DFT results

formula, space group, functional, remark, mean electron mass [electron masses]
CsPSSe2, Immm, DFT (r2SCAN), doubtful, 0.91
Cd7S5Te2, "R3m, #160", DFT (r2SCAN), doubtful: the gap is so narrow that the bands may be inverted, 0.11
Mg2Hg2ZnS5, Cm, hybrid DFT (HSE06), -, 0.20
Fr2Ga2As2O, "C2/m, #12", DFT-PBEsol, -, 0.24